According to PBEsol, Al₄As₃Ga₂P₃ (Pm, #6) has a formation energy per atom of -0.45 eV/atom.